- I₆RuZr in P31m, Y-on-Zr substitution (Y_Zr), 1 in 6: DFT-LDA (remark: doubtful: it includes the strain energy of another functional's geometry) energy of substitution -0.76 eV
- CoFe₉Pt₂ in P4/mmm, Mn-on-Fe substitution (Mn_Fe) (site 3 of 4), 1 in 18: r2SCAN meta-GGA (remark: doubtful: it includes the strain energy of another functional's geometry) energy of substitution -0.12 eV
- α-plumbic oxide, Fe-on-Pb substitution (Fe_Pb), 1 in 8: r2SCAN+rVV10 energy of substitution -0.31 eV
- CuFeGe₄ in Fmmm, Cr-on-Fe substitution (Cr_Fe), 1 in 4: r2SCAN meta-GGA energy of substitution 0.50 eV
- brownmillerite barium indium oxide, Tl-on-In substitution (Tl_In) (4-fold site), 1 in 8: r2SCAN meta-GGA energy of substitution 2.28 eV
- Sn4Ge3Si5 in Pm, Mg substituting for Sn (next to 2 Si and 2 Sn), 1 in 8: HSE06 hybrid DFT (remark: doubtful) energy of substitution 0.76 eV
- aluminium tetraoxycarbide in Cmc2₁, Br-on-C substitution (Br_C), 1 in 6: PBEsol+D3(BJ) (remark: doubtful: it includes the strain energy of another functional's geometry) energy of substitution 4.07 eV
- L12 Co₃V, Cr-on-vanadium substitution (Cr_V), 1 in 8: r2SCAN meta-GGA energy of substitution 1.29 eV
- In₂Sr₂Zn in C2/m, Ga-on-Zn substitution (Ga_Zn), 1 in 6: MACE-MPA-0 (machine-learned potential) energy of substitution -0.34 eV
- Ca2MgCu4Si3 in P-4m2, Sb substituting for Si (4-fold site), 1 in 12: DFT (PBEsol) energy of substitution -0.39 eV
- Al₄NiPt₄Ru₃ in Cm, Cu-on-Pt substitution (Cu_Pt) (next to 3 Al and 5 Ru), 1 in 12: TM (remark: doubtful: it includes the strain energy of another functional's geometry) energy of substitution 1.15 eV
- Ag₄Al₃Sr₂Zn in P4̄m2, Ge-on-Al substitution (Ge_Al) (4-fold site), 1 in 12: r2SCAN meta-GGA energy of substitution -0.19 eV